Compound; Symmetry; System; Method; Result
Al2Ba3N4; C2/c, no. 15; -; r2SCAN + spin-orbit coupling; "valence-band spin-splitting energy 0.00 meV; spin-splitting parameter α of the valence band 0.00 eV Å; SOC-induced conduction-band spin splitting 0.00 meV; linear spin-splitting coefficient of the conduction band 0.00 eV Å"
AgAs2MnO7; C2, no. 5; -; r2SCAN+U; "elastic stiffness C11 204 GPa; elastic stiffness C12 61.5 GPa; elastic stiffness C13 86.6 GPa; elastic stiffness C22 121 GPa; elastic stiffness C23 83.0 GPa; elastic stiffness C33 159 GPa"
FeSi2Zr; Pnma, no. 62; 57Fe Mössbauer spectrum; r²SCAN; "Fe IS vs. α-Fe 0.15 mm/s; quadrupolar splitting for Fe 0.50 mm/s; electric field gradient Vzz at Fe 2.71 ×10²¹ V/m²; ηQ(Fe) 0.82"
LiTlSeO4; P63; -; r²SCAN; "electric field gradient Vzz at Se 0.31 ×10²¹ V/m²; ηQ(Se) 0.00"